compound	symmetry	theory	result
K2PtCl6-type Tl2ZrCl6	-	r2SCAN + spin-orbit coupling	valence spin splitting 0.00 meV; valence spin splitting coefficient α 0.00 eV Å; conduction split off energy 0.005 eV; conduction spin splitting 0.00 meV; conduction spin splitting coefficient α 0.00 eV Å
Sr2ScAlS5	No. 36	r2SCAN + spin-orbit coupling	valence spin splitting 0.00 meV; conduction spin splitting 0.00 meV
K2Zn2Be3F12	No. 198	r2SCAN + spin-orbit coupling	valence spin splitting 0.00 meV; conduction spin splitting 0.00 meV
NbP2NCl12	No. 15	r2SCAN + spin-orbit coupling	valence spin splitting 0.00 meV; valence spin splitting coefficient α 0.00 eV Å; conduction spin splitting 0.00 meV; conduction spin splitting coefficient α 0.00 eV Å
KNa2BO3	Pmmn	r2SCAN + spin-orbit coupling	valence spin splitting 0.00 meV; valence spin splitting coefficient α 0.00 eV Å; conduction spin splitting 0.00 meV; conduction spin splitting coefficient α 0.00 eV Å
AlGeO3	No. 162	r2SCAN + spin-orbit coupling	valence spin splitting 0.00 meV; valence spin splitting coefficient α 0.00 eV Å; conduction spin splitting 0.00 meV; conduction spin splitting coefficient α 0.00 eV Å
C4H5CdClN2O3	No. 14	r2SCAN + spin-orbit coupling	valence spin splitting 0.00 meV; valence spin splitting coefficient α 0.00 eV Å; conduction spin splitting 0.00 meV; conduction spin splitting coefficient α 0.00 eV Å
BaZrO3	No. 148	r2SCAN + spin-orbit coupling	valence spin splitting 0.00 meV; valence spin splitting coefficient α 0.00 eV Å; conduction spin splitting 0.00 meV; conduction spin splitting coefficient α 0.00 eV Å